Simulation summary

crystal & space group & system & method & remark & mean electron mass [electron masses] \\
\hline
monoclinic YGa$_4$ScN$_6$ & #12 & - & PBEsol & - & 0.15 \\
monoclinic Al$_3$InO$_6$ & #8 & - & r2SCAN & - & 0.36 \\
tetragonal MgZnSe$_2$ & #122 & - & r2SCAN & - & 0.18 \\
chalcopyrite CdSiAs2 & I-42d & - & HSE12 & - & 0.09 \\
In4Al4PNAs6 & I-42m & - & r2SCAN & - & 0.09 \\
orthorhombic SnTeS$_4$ & #31 & - & LDA & - & 0.22 \\
monoclinic AsSe$_2$ & #12 & isolated sheet, thickness 1 layer & optB88-vdW & - & 0.39 \\
hexagonal molybdenum(IV) telluride & #187 & - & r²SCAN+rVV10 & doubtful & 0.55 \\
cubic Sr$_3$PbO$_4$ & #221 & - & WC & - & 0.32 \\
monoclinic Cs$_2$K$_2$Zn$_4$Sb$_3$P & #8 & - & r2SCAN & - & 0.09 \\
monoclinic InGa$_3$Se$_3$S & #6 & isolated sheet, thickness 1 layer & r²SCAN+D4+SOC & - & 0.21 \\
Li₂UBr₆ & P3̄1c, #163 & - & HISS & not the ground state; doubtful & 6.24 \\